DFT results

Formula	System	Functional	Remark	per-cell infrared absorption intensity for light polarized normal to the surface [km/mol]
hydroxylated α-Al2O3(0001), with 15.3 bridging OH per nm²	band of the bend of OH bonded to two Al (mixed with the rock of CH3 bonded to Si; the lower in wavenumber of 2 such; 3 modes per cell) at the reacting site before the step O-SiMe3* + ZnEt2 → O-ZnEt* + SiMe3Et (earlier: SiMe3(NMe2) binds at O-H and loses NMe2 as HNMe2), 1.4 nm² cell	r2SCAN+rVV10	not checked against measurements	21